Relaxed structures from a DFT study of the etch step CHF3(g) → CHF2 (on 3 Ti) + F (on 3 Ti) (CHF3 breaking its C-F bond) on bare TiN(111), ending in Ti

They can include metastable forms and reference structures, such as a clean host or a free molecule. Learned potentials proposed many of the starting structures, and made any amorphous part.

A slab (CF3HN36O12Ti48, net moment 9.1 μB), relaxed in r2SCAN+rVV10 with the first 48 atoms held:
101
Lattice="10.3475 0 0 -5.1737 8.9612 0 0 0 25" pbc="T T F"
O 1.725 0 6
O 6.898 0 6
O -0.862 1.494 6
O 4.311 1.494 6
O 1.725 2.987 6
O 6.898 2.987 6
O -0.862 4.481 6
O 4.311 4.481 6
O -3.449 5.974 6
O 1.725 5.974 6
O -0.862 7.468 6
O 4.312 7.468 6
Ti 3.449 0 6.95
Ti 8.623 0 6.95
Ti 0.862 1.494 6.95
Ti 6.036 1.494 6.95
Ti -1.725 2.987 6.95
Ti 3.449 2.987 6.95
Ti 0.862 4.481 6.95
Ti 6.036 4.481 6.95
Ti -1.725 5.974 6.95
Ti 3.449 5.974 6.95
Ti -4.311 7.468 6.95
Ti 0.862 7.468 6.95
N 0 0 8.169
N 5.174 0 8.169
N 2.587 1.494 8.169
N 7.761 1.494 8.169
N 0 2.987 8.169
N 5.174 2.987 8.169
N -2.587 4.481 8.169
N 2.587 4.481 8.169
N 0 5.974 8.169
N 5.174 5.974 8.169
N -2.587 7.468 8.169
N 2.587 7.468 8.169
Ti 1.725 0 9.389
Ti 6.898 0 9.389
Ti -0.862 1.494 9.389
Ti 4.311 1.494 9.389
Ti 1.725 2.987 9.389
Ti 6.898 2.987 9.389
Ti -0.862 4.481 9.389
Ti 4.311 4.481 9.389
Ti -3.449 5.974 9.389
Ti 1.725 5.974 9.389
Ti -0.862 7.468 9.389
Ti 4.312 7.468 9.389
N 8.625 0.001 10.627
N 0.862 1.492 10.627
N 6.036 1.494 10.627
N -1.726 2.989 10.628
N 3.451 2.985 10.627
N 0.863 4.479 10.625
N 6.035 4.48 10.63
N -1.728 5.974 10.627
N 3.452 5.974 10.626
N -4.312 7.467 10.63
N 0.863 7.468 10.625
N -1.726 8.959 10.628
Ti 5.171 0 11.863
Ti 2.588 1.492 11.864
Ti 7.761 1.493 11.864
Ti -0.002 2.986 11.863
Ti 5.175 2.99 11.871
Ti 2.585 4.478 11.857
Ti 7.756 4.478 11.872
Ti -0.001 5.973 11.859
Ti 5.18 5.973 11.873
Ti -2.592 7.468 11.872
Ti 2.586 7.469 11.858
Ti 5.175 8.957 11.872
N 6.897 0 13.078
N -0.861 1.492 13.082
N 4.313 1.495 13.082
N 1.724 2.986 13.078
N 6.896 2.991 13.09
N -0.861 4.477 13.08
N 4.314 4.478 13.082
N -3.45 5.974 13.096
N 1.722 5.974 13.07
N -0.861 7.471 13.079
N 4.315 7.469 13.083
N -3.452 8.956 13.09
Ti 3.452 0.006 14.206
Ti 8.618 0 14.206
Ti 0.865 1.496 14.207
Ti 6.039 1.491 14.207
Ti -1.722 2.981 14.206
Ti 3.444 2.988 14.205
Ti 0.867 4.483 14.202
Ti 6.031 4.482 14.248
Ti -1.708 5.974 14.193
Ti 3.439 5.974 14.181
Ti 0.867 7.465 14.202
Ti 6.031 7.467 14.248
F 6.142 4.88 16.815
F 6.144 7.068 16.815
H 4.504 5.975 17.239
C 5.584 5.974 17.395
F 5.92 5.974 18.671

A slab (CF3HN36O12Ti48, net moment 9.3 μB), relaxed in r2SCAN+rVV10 with the first 48 atoms held:
101
Lattice="10.3475 0 0 -5.1737 8.9612 0 0 0 25" pbc="T T F"
O 1.725 0 6
O 6.898 0 6
O -0.862 1.494 6
O 4.311 1.494 6
O 1.725 2.987 6
O 6.898 2.987 6
O -0.862 4.481 6
O 4.311 4.481 6
O -3.449 5.974 6
O 1.725 5.974 6
O -0.862 7.468 6
O 4.312 7.468 6
Ti 3.449 0 6.95
Ti 8.623 0 6.95
Ti 0.862 1.494 6.95
Ti 6.036 1.494 6.95
Ti -1.725 2.987 6.95
Ti 3.449 2.987 6.95
Ti 0.862 4.481 6.95
Ti 6.036 4.481 6.95
Ti -1.725 5.974 6.95
Ti 3.449 5.974 6.95
Ti -4.311 7.468 6.95
Ti 0.862 7.468 6.95
N 0 0 8.169
N 5.174 0 8.169
N 2.587 1.494 8.169
N 7.761 1.494 8.169
N 0 2.987 8.169
N 5.174 2.987 8.169
N -2.587 4.481 8.169
N 2.587 4.481 8.169
N 0 5.974 8.169
N 5.174 5.974 8.169
N -2.587 7.468 8.169
N 2.587 7.468 8.169
Ti 1.725 0 9.389
Ti 6.898 0 9.389
Ti -0.862 1.494 9.389
Ti 4.311 1.494 9.389
Ti 1.725 2.987 9.389
Ti 6.898 2.987 9.389
Ti -0.862 4.481 9.389
Ti 4.311 4.481 9.389
Ti -3.449 5.974 9.389
Ti 1.725 5.974 9.389
Ti -0.862 7.468 9.389
Ti 4.312 7.468 9.389
N 3.449 0 10.628
N 8.624 0 10.627
N 0.862 1.493 10.628
N 6.036 1.493 10.627
N -1.725 2.987 10.627
N 3.449 2.986 10.627
N 0.862 4.481 10.627
N 6.036 4.48 10.627
N -1.725 5.975 10.627
N 3.449 5.974 10.627
N -4.311 7.467 10.628
N 0.862 7.468 10.627
Ti 0.001 -0.001 11.867
Ti 5.171 0 11.867
Ti 2.586 1.492 11.868
Ti 7.76 1.492 11.865
Ti 0.001 2.985 11.866
Ti 5.173 2.985 11.864
Ti -2.587 4.48 11.864
Ti 2.586 4.479 11.864
Ti -0.001 5.973 11.865
Ti 5.174 5.975 11.865
Ti -2.588 7.468 11.867
Ti 2.586 7.467 11.864
N 1.725 0 13.087
N 6.898 0 13.082
N -0.862 1.493 13.083
N 4.312 1.493 13.086
N 1.725 2.988 13.085
N 6.899 2.986 13.081
N -0.862 4.48 13.082
N 4.311 4.481 13.081
N -3.449 5.973 13.084
N 1.724 5.974 13.081
N -0.863 7.468 13.085
N 4.31 7.467 13.084
Ti 3.452 0 14.218
Ti 8.62 0.001 14.208
Ti 0.86 1.496 14.215
Ti 6.04 1.495 14.207
Ti -1.726 2.988 14.206
Ti 3.452 2.991 14.204
Ti 0.861 4.484 14.207
Ti 6.035 4.477 14.205
Ti -1.722 5.971 14.208
Ti 3.447 5.972 14.205
Ti 0.865 7.466 14.207
Ti 6.033 7.463 14.214
F 3.084 0.076 17.384
F 1.204 1.165 17.471
F -3.967 7.954 17.541
C 1.86 0.092 17.935
H 1.933 0.129 19.022
